Calculated properties

Task: estimate the r2SCAN result for Sc₂Pt₅Ga [Cmmm, No. 65].
Answer: magnetic moment 0.00 μB per atom

Task: estimate the r2SCAN result for NiGe₅₃ [F4̄3m, No. 216].
Answer: magnetic moment 0.00 μB per atom

Q: What does HSEsol give for In₄Se₃S₂ [C2/m, No. 12]?
A: The magnetic moment is 0.00 μB per atom.

Q: What does r2SCAN+rVV10 give for BaCrF₅ [P2₁2₁2₁, No. 19]?
A: The magnetic moment is 0.00 μB per atom.

Task: estimate the r2SCAN result for Sr3Sc2O6 [I4/mmm].
Answer: magnetic moment 0.00 μB per atom

Q: What does r2SCAN+D4 give for Sb₂OSe₂ [P4/nmm, No. 129]?
A: The magnetic moment is 0.00 μB per atom.

Q: What does r2SCAN give for NbCo₆Al₅ [Cmmm, No. 65]?
A: The magnetic moment is 0.00 μB per atom.

Q: What does r2SCAN+rVV10 give for LaScPt [P4/nmm, No. 129]?
A: The magnetic moment is 0.00 μB per atom.

Q: What does r2SCAN give for LaNiAs [P6₃/mmc, No. 194]?
A: The magnetic moment is 0.00 μB per atom.

Task: estimate the r2SCAN result for YMg2Rh3 [P-3m1].
Answer: magnetic moment 0.00 μB per atom

Task: estimate the r2SCAN+rVV10 result for KTl₄Se₂I [I4/mcm, No. 140].
Answer: magnetic moment 0.00 μB per atom

Task: estimate the r2SCAN+rVV10 result for tetragonal potassium azide [I4/mcm, No. 140].
Answer: magnetic moment 0.00 μB per atom

Task: estimate the r2SCAN result for NaAl₁₂ [I4/mmm, No. 139].
Answer: magnetic moment 0.00 μB per atom

Q: What does r2SCAN give for ZrCo₄Ga₃ [P4/mmm, No. 123]?
A: The magnetic moment is 0.00 μB per atom.

Q: What does r2SCAN give for TaW₃BeB₃ [Pmm2, No. 25]?
A: The magnetic moment is 0.00 μB per atom.

Q: What does r2SCAN+rVV10 give for Y₁₀Sb₃Te₃ [P6̄2m, No. 189]?
A: The magnetic moment is 0.00 μB per atom.

Task: estimate the r2SCAN+rVV10 result for Ti₅CuBi₃ [P6₃/mcm, No. 193].
Answer: magnetic moment 0.00 μB per atom

Task: estimate the r2SCAN result for SrMg₉Ga₃ [C2/m, No. 12].
Answer: magnetic moment 0.00 μB per atom

Task: estimate the HSE06 result for PrTeI [Pmmn, No. 59] (remark: 4f moments left out).
Answer: magnetic moment 0.00 μB per atom

Task: estimate the r2SCAN result for Y₄AlSe₂ [R3̄m, No. 166] (remark: the magnetic order is undecided).
Answer: magnetic moment 0.00 μB per atom

Task: estimate the r2SCAN+U result for Lu₁₆Cu₁₅NbO₄₈ [P1̄, No. 2] (remark: the magnetic order is undecided).
Answer: magnetic moment 0.03 μB per atom

Task: estimate the r2SCAN result for DyCuGa [C2/m, No. 12] (remark: 4f moments left out).
Answer: magnetic moment 0.00 μB per atom

Q: What does r2SCAN give for Cu₂HfGa [Fm3̄m, No. 225]?
A: The magnetic moment is 0.00 μB per atom.

Task: estimate the r2SCAN result for Ni₅O₈ [R3̄m, No. 166].
Answer: magnetic moment 0.00 μB per atom

Q: What does r2SCAN+rVV10 give for AgS₂ [Pa3̄, No. 205]?
A: The magnetic moment is 0.00 μB per atom.

Task: estimate the r2SCAN result for 3R-copper scandium oxide.
Answer: magnetic moment 0.00 μB per atom

Q: What does r2SCAN+rVV10 give for NbNi3 [Pmmn]?
A: The magnetic moment is 0.00 μB per atom.

Task: estimate the r2SCAN+rVV10 result for Sc4SiTe3 [R-3m].
Answer: magnetic moment 0.00 μB per atom

Task: estimate the r2SCAN result for Hf4C3Sb [P63/mmc].
Answer: magnetic moment 0.00 μB per atom

Task: estimate the r2SCANh result for ordered Cd₀.₀₆₂₅Zn₀.₉₃₇₅O [Cm, No. 8].
Answer: magnetic moment 0.00 μB per atom

Task: estimate the r2SCAN result for ZrTi₂N₂ [R3̄m, No. 166].
Answer: magnetic moment 0.00 μB per atom

Task: estimate the r2SCAN+rVV10 result for HoBiS₃ [Pnma, No. 62] (remark: 4f moments left out).
Answer: magnetic moment 0.00 μB per atom